According to PBEsol+DMFT, TaFe4Zn [F-43m] has a largest lasting moment of a d shell in the paramagnet of 0.990 μB and a largest instantaneous moment of a d shell of 1.996 μB.
At the PBEsol+DMFT level, the (11-20) facet of rhombohedral ZnCo2Y [#160] (4.0 Å slab) shows a largest lasting moment of a d shell in the paramagnet of 0.672 μB, a largest instantaneous moment of a d shell of 1.541 μB and a mass enhancement of the quasiparticles of 1.940.
At the PBEsol+DMFT level, Fe [R-3m] shows a largest lasting moment of a d shell in the paramagnet of 0.463 μB, a largest instantaneous moment of a d shell of 1.897 μB and a mass enhancement of the quasiparticles of 1.602.
According to PBEsol+DMFT, the point defect V_Li× (6-fold site) in rhombohedral RuLi4H6 [#167] (44-site supercell) has a largest lasting moment of a d shell in the paramagnet of 0.406 μB and a largest instantaneous moment of a d shell of 1.290 μB.
At the PBEsol+DMFT level, trigonal Pt4VSSe9 [#156] shows a largest lasting moment of a d shell in the paramagnet of 1.682 μB and a largest instantaneous moment of a d shell of 2.259 μB.
At the PBEsol+DMFT level, monoclinic Ni2Co2Fe [#8] shows a largest lasting moment of a d shell in the paramagnet of 1.557 μB, a largest instantaneous moment of a d shell of 2.275 μB and a mass enhancement of the quasiparticles of 2.459.
At the PBEsol+DMFT level, the point defect Zn_Ni in rhombohedral CuNi3S8 [#148] (1 of 6 replaced) shows a largest lasting moment of a d shell in the paramagnet of 0.557 μB and a largest instantaneous moment of a d shell of 1.165 μB.
At the PBEsol+DMFT level, the point defect V_Co× (9-fold site) in hexagonal In4Co2Sc3 [#174] (27-site supercell) shows a largest lasting moment of a d shell in the paramagnet of 0.589 μB and a largest instantaneous moment of a d shell of 1.477 μB.
At the PBEsol+DMFT level, the (10-10) facet of trigonal CrLiRb2I6 [#164] (13.6 Å slab) shows a largest lasting moment of a d shell in the paramagnet of 3.376 μB and a largest instantaneous moment of a d shell of 3.555 μB.
According to PBEsol+DMFT, the point defect Sb_Ge in C38-type AlMnGe (1 of 8 replaced) has a largest lasting moment of a d shell in the paramagnet of 2.190 μB and a largest instantaneous moment of a d shell of 2.739 μB.
According to PBEsol+DMFT, P substituting for S (next to 1 Ag, 1 Ge and 2 Rh) in AgRhGeS4 [Imma] (1 in 16) has a largest lasting moment of a d shell in the paramagnet of 0.021 μB and a largest instantaneous moment of a d shell of 1.193 μB.
At the PBEsol+DMFT level, Sn substituting for Cr (site 2 of 4) in Cr2WMoN4 [P3m1] (8.33% Sn) shows a largest lasting moment of a d shell in the paramagnet of 1.145 μB and a largest instantaneous moment of a d shell of 2.253 μB.
According to PBEsol+DMFT, the (010) facet of monoclinic Ga2RuMg [#14] (7.4 Å slab) has a largest lasting moment of a d shell in the paramagnet of 0.119 μB and a largest instantaneous moment of a d shell of 1.410 μB.
At the PBEsol+DMFT level, the (010) facet of orthorhombic CoFe4 [#69] (7.9 Å slab) shows a largest lasting moment of a d shell in the paramagnet of 2.511 μB and a largest instantaneous moment of a d shell of 2.745 μB.
According to PBEsol+DMFT, cubic PdTlF3 [#221] has a largest lasting moment of a d shell in the paramagnet of 1.821 μB and a largest instantaneous moment of a d shell of 1.866 μB.
According to PBEsol+DMFT, cubic Zn7V [#225] has a largest lasting moment of a d shell in the paramagnet of 1.422 μB and a largest instantaneous moment of a d shell of 2.460 μB.
At the PBEsol+DMFT level, rhombohedral Mn2K3O8 [#166] shows a largest lasting moment of a d shell in the paramagnet of 0.485 μB and a largest instantaneous moment of a d shell of 1.804 μB.
According to PBEsol+DMFT, the point defect Lu_Ca in monoclinic V2CaO5 [#11] (1 of 4 replaced) has a largest lasting moment of a d shell in the paramagnet of 1.219 μB and a largest instantaneous moment of a d shell of 1.728 μB.
According to PBEsol+DMFT, tetragonal Fe2BaSi2 [#139] has a largest lasting moment of a d shell in the paramagnet of 0.405 μB, a largest instantaneous moment of a d shell of 1.717 μB and a mass enhancement of the quasiparticles of 1.529.
At the PBEsol+DMFT level, Al substituting for Pt in ZrMnPt2 [I4/mmm] (1 in 16) shows a largest lasting moment of a d shell in the paramagnet of 3.578 μB and a largest instantaneous moment of a d shell of 3.717 μB.
At the PBEsol+DMFT level, the point defect Pb_Mn in full-Heusler AlCo2Mn (25% Pb doping) shows a largest lasting moment of a d shell in the paramagnet of 3.407 μB and a largest instantaneous moment of a d shell of 3.594 μB.
According to PBEsol+DMFT, the point defect V_Cs× in cubic NiFeCs2C6N6 [#225] (32-site supercell) has a largest lasting moment of a d shell in the paramagnet of 1.711 μB and a largest instantaneous moment of a d shell of 1.795 μB.
At the PBEsol+DMFT level, the point defect Pb_Bi in monoclinic BiCu2O4 [#15] (1 of 4 replaced) shows a largest lasting moment of a d shell in the paramagnet of 0.362 μB and a largest instantaneous moment of a d shell of 0.865 μB.
At the PBEsol+DMFT level, the (001) facet of tetragonal NiPd2VGe2 [#115] (13.3 Å slab) shows a largest lasting moment of a d shell in the paramagnet of 1.544 μB and a largest instantaneous moment of a d shell of 2.350 μB.